Within DD-PBE0 on HSE06 geometries, a native O interstitial (O(i)) in sapphire (Al2O3) (charge -1, spin 1/2, about C2 symmetry, nucleus: Al with 6 O at 1.86 to 2.03 Å, 2.48 Å from the atom with the most spin, mean of 2 alike) (remark: this charge is never the stable one; the isotropic part lacks core polarization) is found to have a ²⁷Al isotropic hyperfine coupling constant of -7.49 MHz and a ²⁷Al anisotropic hyperfine constant b (A∥ = a + 2b) of 0.74 MHz.

The vacancy–C complex (VN–CN) in wurtzite AlN [P6_3mc] (charge +3, spin 1/2, about Cs symmetry, nucleus: Al with 3 N at 1.87 to 1.88 Å and 1 C at 2.08 Å, 2.08 Å from the atom with the most spin, mean of 2 alike) was studied in DD-PBE0 on HSE06 geometries (remark: the isotropic part lacks core polarization), where its ²⁷Al isotropic hyperfine coupling constant equals 16.3 MHz and its ²⁷Al anisotropic hyperfine constant b (A∥ = a + 2b) equals 11.9 MHz.